Simulation summary

compound & space group & case & method & remark & net spin magnetic moment per cell [μ_B] & largest atomic spin magnetic moment [μ_B] \\
\hline
Sc2MnNiO6 & P21/c & neutral Ni vacancy, 40-atom cell & GGA-PBEsol & not the ground state & 16 & 2.587 \\